Q: What does LAK on r2SCAN geometries give for an O atom (bonded to 2 In and 1 Ga; 2.84 Å from the defect) at interstitial H (charge -1; as H on metal; nearest metals In at 1.9 Å, In at 2.1 Å, In at 2.8 Å, In at 2.8 Å and Zn at 2.9 Å) in a-InGaZnO₄ (low density, 4.75 g/cc) (remark: such values missed their lab check; a learned potential made the glass; the structure isn't a minimum in HSE06; usually not the lowest form at this charge)?
A: The quadrupole coupling C_Q of ¹⁷O is 3.87 MHz.